Relaxed structures from a DFT study of P on Si's site next to P on Si's site in Si2N2O (Cmc21)

They can include metastable forms, forms that only their symmetry keeps from distorting, and reference structures, such as a clean host or a free molecule. Many lattices were held, and may come from another functional. Learned potentials proposed many of the starting structures, and made any amorphous part.

A supercell with the defect (64 N, 32 O, 2 P and 62 Si atoms, charge +1, net moment 1 μB), relaxed in HSE06:
160
Lattice="4.4423 8.2515 -9.7118 -4.4423 -8.2515 -9.7118 -13.327 -2.7505 0" pbc="T T T"
N -1.954 -0.674 -18.668
Si -11.755 -3.578 -16.986
Si -10.447 -0.832 -16.989
Si -7.298 -0.821 -16.996
Si -1.579 -0.824 -16.994
O -8.87 -1.14 -16.761
O -13.333 -3.877 -16.75
N -1.965 0.692 -16.252
N -11.361 -2.078 -16.227
N -6.379 -2.065 -16.243
N -2.496 -2.069 -16.244
N -6.922 0.693 -16.249
Si -10.453 -4.668 -14.553
Si -7.31 -4.67 -14.568
Si -11.749 -1.922 -14.559
Si -6.008 -1.919 -14.573
Si -2.861 -1.922 -14.571
Si -10.454 0.826 -14.565
Si -7.308 0.832 -14.573
Si -1.578 0.837 -14.575
O -8.88 -4.348 -14.316
O -4.436 -1.616 -14.319
O -8.88 1.141 -14.331
O 0 1.138 -14.339
N -10.829 -6.161 -13.761
N -11.361 -3.426 -13.78
N -6.385 -3.431 -13.81
N -2.461 -3.423 -13.818
N -10.835 -0.679 -13.803
N -6.932 -0.679 -13.817
N -1.953 -0.669 -13.817
N -6.393 2.073 -13.814
N -2.498 2.078 -13.817
Si -5.945 -3.552 -12.163
Si -10.447 -6.307 -12.092
Si -7.278 -6.342 -12.137
Si -11.773 -3.552 -12.121
Si -2.816 -3.567 -12.148
Si -10.456 -0.828 -12.134
Si -7.317 -0.832 -12.148
Si -1.58 -0.811 -12.144
Si -6.022 1.918 -12.14
Si -2.878 1.93 -12.144
Si -1.573 4.671 -12.141
Si 1.572 4.662 -12.139
O -13.334 -3.887 -11.902
O -4.389 -3.861 -11.915
O -8.885 -1.166 -11.903
O -4.448 1.603 -11.906
O -0.001 4.343 -11.906
O -8.86 -6.522 -11.835
N -15.263 -7.58 -11.386
N -11.356 -7.57 -11.376
N -11.394 -2.059 -11.369
N -6.389 -2.081 -11.389
N -2.466 -2.067 -11.378
N -10.83 0.674 -11.377
N -6.937 0.668 -11.381
N -1.963 0.687 -11.383
N -6.4 3.42 -11.381
N -2.504 3.437 -11.385
N 1.951 6.169 -11.384
N -6.74 -4.872 -11.35
N -10.884 -4.806 -11.269
P -7.176 -4.695 -9.753
Si -16.168 -10.189 -9.713
Si -5.972 -7.454 -9.734
Si -14.915 -7.434 -9.711
Si -11.785 -7.432 -9.724
Si -11.822 -1.901 -9.716
Si -5.996 -1.914 -9.728
Si -2.852 -1.924 -9.711
Si -10.459 0.807 -9.705
Si -7.311 0.811 -9.708
Si -1.606 0.844 -9.708
Si -6.022 3.567 -9.709
Si -2.884 3.588 -9.713
Si -1.565 6.331 -9.712
Si 1.578 6.317 -9.713
P -10.609 -4.63 -9.637
O -13.343 -7.111 -9.476
O -4.417 -7.114 -9.495
O -4.431 -1.602 -9.481
O -8.885 1.11 -9.456
O -0.045 1.231 -9.477
O -4.455 3.909 -9.474
O 0.008 6.643 -9.466
O -9.254 -4.167 -9.19
N -11.353 -8.907 -8.954
N -10.92 -6.118 -8.974
N -6.844 -6.139 -8.977
N -11.642 -3.495 -8.996
N -6.308 -3.484 -8.991
N -2.499 -3.435 -8.955
N -10.842 -0.712 -8.953
N -6.933 -0.704 -8.951
N -2.533 2.077 -8.954
N -1.958 4.829 -8.955
N 1.957 4.812 -8.954
N -15.271 -8.939 -8.949
N -1.944 -0.673 -8.949
N -6.396 2.059 -8.949
N -6.936 4.81 -8.946
Si -10.47 -6.3 -7.294
Si -7.311 -6.311 -7.298
Si -11.829 -3.585 -7.256
Si -5.997 -3.594 -7.271
Si -2.867 -3.588 -7.281
Si -10.459 -0.838 -7.282
Si -7.313 -0.831 -7.275
Si -1.612 -0.821 -7.268
Si -6.025 1.923 -7.275
Si -2.887 1.936 -7.279
Si -1.57 4.675 -7.286
Si 1.576 4.669 -7.283
O -8.891 -6.631 -7.16
O -13.381 -3.901 -6.951
O -4.437 -3.934 -7.036
O -8.885 -1.151 -7.035
O -4.455 1.619 -7.021
O 0.002 4.35 -7.048
N -15.267 -7.574 -6.526
N -10.866 -4.814 -6.531
N -6.946 -4.817 -6.536
N -11.397 -2.078 -6.541
N -6.381 -2.082 -6.541
N -2.531 -2.072 -6.531
N -10.827 0.674 -6.531
N -6.929 0.674 -6.512
N -1.974 0.69 -6.522
N -6.409 3.424 -6.506
N -2.495 3.438 -6.524
Si -10.471 -4.669 -4.858
Si -7.321 -4.668 -4.858
Si -11.758 -1.92 -4.858
Si -6.014 -1.926 -4.859
Si -2.876 -1.93 -4.854
Si -10.44 0.825 -4.862
Si -1.575 0.827 -4.857
Si -7.297 0.836 -4.837
O -8.895 -4.353 -4.641
O -4.446 -1.609 -4.605
O -8.87 1.149 -4.608
O -0.004 1.155 -4.618
N -11.385 -3.427 -4.102
N -6.399 -3.428 -4.102
N -2.49 -3.433 -4.098
N -10.822 -0.684 -4.107
N -6.921 -0.676 -4.099
N -1.952 -0.683 -4.105
N -2.494 2.075 -4.09
Si -11.749 -3.582 -2.428
Si -1.57 -0.851 -2.439
Si -10.444 -0.834 -2.434
Si -7.295 -0.83 -2.431
O -13.324 -3.894 -2.186
O -8.867 -1.135 -2.188
N -11.354 -2.08 -1.672
N -6.377 -2.068 -1.672
N -1.954 0.653 -1.674
